formula, symmetry, case, method, computed bandgap energy [eV]
cubic Cs2SnI6 (cesium hexaiodostannate), No. 225, "(1 1 1) slab, 13.3 Å slab", GGA-PBE, 0.40
trigonal Al6SbP2As3, No. 157, -, SCAN, 1.96